Simulation summary

formula & system & theory & remark & result \\
\hline
amorphous GaZnO_x (Ga/Zn = 5/1) & Ga atom (bonded to 5 O; 3.34 Å from the defect) at interstitial H (charge +1; as a hydroxyl; nearest metals Ga at 2.4 Å, Ga at 2.5 Å, Ga at 2.9 Å, Ga at 3.0 Å and Ga at 3.0 Å) & r2SCAN & such values missed their lab check; a learned potential made the glass & NQCC C_Q for Ga-71 4.8 MHz; η (EFG) 0.65 \\
amorphous GaZnO_x (Ga/Zn = 2/1) & Ga atom (bonded to 4 O; 3.22 Å from the defect) at interstitial H (charge +1; as a hydroxyl; nearest metals Ga at 2.4 Å, Ga at 2.6 Å, Zn at 2.6 Å, Ga at 2.6 Å and Zn at 3.2 Å) & LAK on r²SCAN geometries & such values missed their lab check; a learned potential made the glass & NQCC C_Q for Ga-71 -12.9 MHz \\
amorphous InGaO_x (In/Ga = 1/2) & Ga atom (bonded to 5 O; 3.36 Å from the defect) at an O vacancy holding one H (charge +1; as H on metal; the missing O was bonded to 1 In and 3 Ga; nearest metals Ga at 1.9 Å, Ga at 1.9 Å, Ga at 2.2 Å, In at 2.3 Å and Ga at 3.4 Å) & LAK on r²SCAN geometries & such values missed their lab check; a learned potential made the glass & NQCC C_Q for Ga-71 14.6 MHz \\
amorphous Ga-Zn oxide (Ga:Zn = 1:2) & Ga atom (bonded to 4 O; 3.73 Å from the defect) at an O vacancy holding one H (charge +1; as H on metal; the missing O was bonded to 1 Ga and 3 Zn; nearest metals Zn at 1.8 Å, Zn at 1.9 Å, Zn at 2.8 Å, Ga at 3.0 Å and Zn at 3.2 Å) & HSE06 on r²SCAN geometries & such values missed their lab check; a learned potential made the glass; includes a lasting rearrangement of the glass & NQCC C_Q for Ga-71 -12.4 MHz \\
amorphous Ga2O3 & Ga atom (bonded to 4 O; to 5 O without the defect; 3.28 Å from the defect) at an O vacancy holding two H (charge +2; as one H on metal and a hydroxyl; the missing O was bonded to 3 Ga; nearest metals Ga at 1.8 Å, Ga at 1.8 Å, Ga at 2.3 Å, Ga at 2.9 Å and Ga at 3.3 Å) & HSE06 on r²SCAN geometries & such values missed their lab check; a learned potential made the glass & NQCC C_Q for Ga-71 -22.1 MHz \\
amorphous InGaO_x (In/Ga = 3/1) & Ga atom (neighbours O at 1.82, 1.85 and 1.86 Å; H at 1.56 Å; nearest metal Ga at 3.02 Å; 1.56 Å from the defect) at an O vacancy holding one H (charge +1; as H on metal; the missing O was bonded to 2 In and 2 Ga; nearest metals Ga at 1.9 Å, In at 2.3 Å, Ga at 2.4 Å, In at 2.5 Å and Ga at 3.4 Å) & HSE06 on r²SCAN geometries & such values missed their lab check; a learned potential made the glass; the structure isn't a minimum in HSE06; includes a lasting rearrangement of the glass & NQCC C_Q for Ga-71 17.8 MHz; η (EFG) 0.77 \\
amorphous GaZnO_x (Ga/Zn = 1/5) & Ga atom (bonded to 4 O at 1.81 to 1.85 Å), no defects, quench #6 & r²SCAN with semicore states & such values missed their lab check; a learned potential made the glass & NQCC C_Q for Ga-71 7.1 MHz \\
non-crystalline In–Ga–Zn oxide with [In]:[Ga]:[Zn] = 1:3:6 & Ga atom (neighbours O at 1.80, 1.80 and 1.81 Å; H at 1.67 Å; nearest metal Ga at 3.05 Å; 1.67 Å from the defect) at an O vacancy holding two H (charge 0; as two H on metals; the missing O was bonded to 2 Ga and 1 Zn; nearest metals Ga at 1.8 Å, Ga at 1.9 Å, Zn at 2.5 Å, Ga at 2.6 Å and Zn at 3.2 Å) & LAK on r²SCAN geometries & such values missed their lab check; a learned potential made the glass & NQCC C_Q for Ga-71 15.7 MHz; η (EFG) 0.47 \\
non-crystalline In–Ga–Zn oxide with [In]:[Ga]:[Zn] = 1:1:2 & Ga atom (bonded to 4 O; 3.59 Å from the defect) at interstitial H (charge -1; as H on metal; nearest metals Ga at 1.6 Å, In at 2.2 Å, Zn at 2.6 Å, Zn at 2.7 Å and Ga at 3.6 Å) & LAK on r²SCAN geometries & such values missed their lab check; a learned potential made the glass; usually not the lowest form at this charge; includes a lasting rearrangement of the glass & NQCC C_Q for Ga-71 -10.6 MHz \\
amorphous InGaO_x (In/Ga = 1/5) & Ga atom (bonded to 4 O at 1.80 to 1.86 Å), no defects, quench #5 & LAK on r²SCAN geometries & such values missed their lab check; a learned potential made the glass & NQCC C_Q for Ga-71 10.7 MHz \\
amorphous InGaZnO$_{4}$ quenched at 3 K/ps & Ga atom (bonded to 4 O; to 5 O without the defect; 2.75 Å from the defect) at an O vacancy with one H 3.7 Å away (charge -1; as H on metal; the missing O was bonded to 1 In, 1 Ga and 2 Zn; the metals nearest to the vacant site are Ga at 1.2 Å, Ga at 1.7 Å, Ga at 2.8 Å, Zn at 3.0 Å and In at 3.3 Å) & HSE06 on r²SCAN geometries & such values missed their lab check; a learned potential made the glass; it may ionize in a larger cell; metals trap two of the electrons, and in HSE06 such forms are almost never as stable as charge +1 & NQCC C_Q for Ga-71 14.8 MHz \\
non-crystalline In–Ga–Zn oxide with [In]:[Ga]:[Zn] = 1:2:1 & Ga atom (bonded to 4 O; 3.70 Å from the defect) at an O vacancy (charge 0; the missing O was bonded to 1 In and 3 Ga; nearest metals Ga at 1.4 Å, In at 2.0 Å, Ga at 2.3 Å, Ga at 2.6 Å and Ga at 3.5 Å) & HSE06 on r²SCAN geometries & such values missed their lab check; a learned potential made the glass & NQCC C_Q for Ga-71 9.9 MHz \\
amorphous In-Ga oxide (In:Ga = 1:1) & Ga atom (neighbours O at 1.81, 1.83, 1.83 and 1.84 Å; nearest metal Ga at 3.10 Å; 2.43 Å from the defect) at interstitial H (charge +1; as a hydroxyl; nearest metals Ga at 2.4 Å, Ga at 2.5 Å, In at 2.6 Å, In at 2.6 Å and In at 2.7 Å) & r2SCAN & such values missed their lab check; a learned potential made the glass; the sign means little, as η is near 1 & NQCC C_Q for Ga-71 -12.4 MHz; η (EFG) 0.98 \\
non-crystalline In–Ga–Zn oxide with [In]:[Ga]:[Zn] = 5:1:3 & Ga atom (bonded to 4 O; to 5 O without the defect; 3.56 Å from the defect) at an O vacancy holding one H (charge -1; as H on metal; the missing O was bonded to 2 In and 2 Zn; nearest metals In at 1.7 Å, In at 2.0 Å, Zn at 2.3 Å, Zn at 2.9 Å and Ga at 3.6 Å) & r2SCAN & such values missed their lab check; a learned potential made the glass; it may ionize in a larger cell; metals trap two of the electrons, and in HSE06 such forms are almost never as stable as charge +1 & NQCC C_Q for Ga-71 9.1 MHz; η (EFG) 0.63 \\
non-crystalline In–Ga–Zn oxide with [In]:[Ga]:[Zn] = 1:4:1 & Ga atom (bonded to 5 O; 3.66 Å from the defect) at an O vacancy holding one H (charge -1; as H on metal; the missing O was bonded to 3 Ga and 1 Zn; nearest metals Ga at 1.5 Å, Ga at 1.8 Å, Zn at 2.2 Å, Ga at 2.4 Å and Zn at 3.4 Å) & HSE06 on r²SCAN geometries & such values missed their lab check; a learned potential made the glass; it may ionize in a larger cell; metals trap two of the electrons, and in HSE06 such forms are almost never as stable as charge +1 & NQCC C_Q for Ga-71 17.5 MHz \\
amorphous InGaO_x (In/Ga = 2/1) & Ga atom (bonded to 4 O; 2.47 Å from the defect) at an O vacancy holding one H (charge +1; as H on metal; the missing O was bonded to 2 In and 2 Ga; nearest metals Ga at 1.8 Å, Ga at 2.6 Å, In at 2.7 Å, Ga at 3.5 Å and Ga at 3.5 Å) & HSE06 on r²SCAN geometries & such values missed their lab check; a learned potential made the glass; includes a lasting rearrangement of the glass & NQCC C_Q for Ga-71 25.6 MHz \\
non-crystalline In–Ga–Zn oxide with [In]:[Ga]:[Zn] = 2:3:1 & Ga atom (bonded to 5 O; 3.25 Å from the defect) at interstitial H (charge -1; as H on metal; nearest metals In at 1.9 Å, In at 2.0 Å, Ga at 3.0 Å, Ga at 3.2 Å and In at 3.4 Å) & HSE06 on r²SCAN geometries & such values missed their lab check; a learned potential made the glass; the structure isn't a minimum in HSE06; usually not the lowest form at this charge & NQCC C_Q for Ga-71 -13.8 MHz \\
amorphous In-Ga-Zn oxide (In:Ga:Zn = 1:3:2) & Ga atom (bonded to 4 O; 3.93 Å from the defect) at an O vacancy with one H 3.6 Å away (charge -1; as H on metal; the missing O was bonded to 1 Ga and 3 Zn; the metals nearest to the vacant site are Zn at 1.2 Å, Ga at 1.6 Å, Zn at 2.4 Å, Ga at 3.0 Å and Ga at 3.5 Å) & HSE06 on r²SCAN geometries & such values missed their lab check; a learned potential made the glass; metals trap two of the electrons, and in HSE06 such forms are almost never as stable as charge +1 & NQCC C_Q for Ga-71 14.7 MHz \\
amorphous GaZnO_x (Ga/Zn = 1/1) & Ga atom (bonded to 4 O; 3.81 Å from the defect) at interstitial H (charge +1; as a hydroxyl; nearest metals Ga at 2.4 Å, Zn at 2.5 Å, Ga at 2.6 Å, Zn at 3.1 Å and Zn at 3.1 Å) & LAK on r²SCAN geometries & such values missed their lab check; a learned potential made the glass; includes a lasting rearrangement of the glass & NQCC C_Q for Ga-71 17.2 MHz \\
non-crystalline In–Ga–Zn oxide with [In]:[Ga]:[Zn] = 2:1:1 & Ga atom (bonded to 4 O; 3.23 Å from the defect) at an O vacancy holding one H (charge -1; as H on metal; the missing O was bonded to 3 In and 1 Zn; nearest metals In at 1.8 Å, In at 2.1 Å, Zn at 2.2 Å, In at 2.3 Å and Ga at 3.2 Å) & HSE06 on r²SCAN geometries & such values missed their lab check; a learned potential made the glass; it may ionize in a larger cell; metals trap two of the electrons, and in HSE06 such forms are almost never as stable as charge +1 & NQCC C_Q for Ga-71 14.1 MHz \\